Simulation summary

r2SCAN+rVV10 gives the reaction BCl3 → BCl2* + Cl* (dissociative adsorption) on clean, OH-free siloxane surface of α-quartz SiO2(0001) (lateral cell size 1.44 nm²) (remark: may be largely strain; charges from the smooth valence density) a total Bader charge of the atoms that came from the gas (with the products adsorbed) of 0.07 e.